Calculated properties

According to r2SCAN, Zn4B6O13 [I-43m] has an elastic shear modulus of 95 GPa and an elastic modulus of 247 GPa.

According to r²SCAN+U, AlTiBO₅ [Pnnm] has an elastic shear modulus of 80 GPa and an elastic modulus of 209 GPa.

At the r²SCAN+rVV10 level, SbAsTe₃ [R3m] shows an elastic shear modulus of 21 GPa and an elastic modulus of 52 GPa.

At the r2SCAN level, V4O5 [I4/m] shows an elastic shear modulus of 100 GPa and an elastic modulus of 255 GPa.

According to r²SCAN+rVV10, tetragonal BiOCl [P4/nmm] has an elastic shear modulus of 34 GPa and an elastic modulus of 87 GPa.

At the r²SCAN+U level, NiNbSbO₆ [P4̄2₁m] shows an elastic shear modulus of 84 GPa and an elastic modulus of 219 GPa.

According to r2SCAN, TiNbC₂ [R3̄m] has an elastic shear modulus of 210 GPa and an elastic modulus of 507 GPa.

According to r²SCAN+rVV10, GeW₂S₆ [P3̄m1] has an elastic shear modulus of 37 GPa and an elastic modulus of 90 GPa.

According to r²SCAN+rVV10, CdTe₂ [P4̄2₁m] has an elastic shear modulus of 13 GPa and an elastic modulus of 33 GPa.

According to r2SCAN, Al₃Si₅As₃ [R3m] has an elastic shear modulus of 50 GPa and an elastic modulus of 126 GPa.

According to PBEsol, Ac₂O₃ [C2/m] has an elastic shear modulus of 39 GPa and an elastic modulus of 104 GPa.

According to LDA, MgPtBi [F-43m] has an elastic shear modulus of 34 GPa and an elastic modulus of 91 GPa.

At the r²SCAN+rVV10 level, CsTlSn₂S₃ [C2] shows an elastic shear modulus of 10 GPa and an elastic modulus of 25 GPa.

At the r2SCAN level, Ba₆Gd₂Te₃O₁₈ [I4/mmm] shows an elastic shear modulus of 59 GPa and an elastic modulus of 151 GPa.

At the PBEsol level, Cu₃Ge [I4/mmm] shows an elastic shear modulus of 49 GPa and an elastic modulus of 132 GPa.

According to r2SCAN, Co₂H [P3̄m1] has an elastic shear modulus of 126 GPa and an elastic modulus of 319 GPa.

According to r2SCAN, Li₂MgHfNb₂W₃O₁₈ [P1] has an elastic shear modulus of 65 GPa and an elastic modulus of 162 GPa.

According to PBEsol, NiZnGa₄ [P4/mmm] has an elastic shear modulus of 31 GPa and an elastic modulus of 83 GPa.

According to r2SCAN, Fe₂BeAs₂ [P2₁/m] has an elastic shear modulus of 44 GPa and an elastic modulus of 112 GPa.

At the r²SCAN+D4 level, Si₃C₂S₂ [P4₂/nmc] shows an elastic shear modulus of 47 GPa and an elastic modulus of 114 GPa.

At the PBEsol level, Lu₅Zr₂TiN₈ [C2/m] shows an elastic shear modulus of 167 GPa and an elastic modulus of 399 GPa.

According to r²SCAN+U, VO(SO₄) [P4] has an elastic shear modulus of 51 GPa and an elastic modulus of 118 GPa.

According to r2SCAN, CaZn₂In₂ [I4/mmm] has an elastic shear modulus of 28 GPa and an elastic modulus of 72 GPa.

At the r2SCAN level, CaCdF₄ [I4₁/amd] shows an elastic shear modulus of 39 GPa and an elastic modulus of 103 GPa.

At the r2SCAN level, In₂GaAlSiTe₄ [P1] shows an elastic shear modulus of 20 GPa and an elastic modulus of 50 GPa.

According to r2SCAN, Sc₆C₂O₂N [C2/m] has an elastic shear modulus of 108 GPa and an elastic modulus of 259 GPa.

At the PBEsol level, HfCuSi₂ [P4/nmm] shows an elastic shear modulus of 94 GPa and an elastic modulus of 233 GPa.

According to r2SCAN, Tl₂Ti₂O₇ [Fd3̄m] has an elastic shear modulus of 41 GPa and an elastic modulus of 114 GPa.

According to r2SCAN, NiB [Cmcm] has an elastic shear modulus of 121 GPa and an elastic modulus of 318 GPa.

At the PBEsol level, CoNi2CuSi4 [R-3m] shows an elastic shear modulus of 64 GPa and an elastic modulus of 173 GPa.

According to r2SCAN, AlSbO₄ [Cmm2] has an elastic shear modulus of 130 GPa and an elastic modulus of 328 GPa.

According to PBEsol, Th₂C₃ [I4̄3d] has an elastic shear modulus of 91 GPa and an elastic modulus of 228 GPa.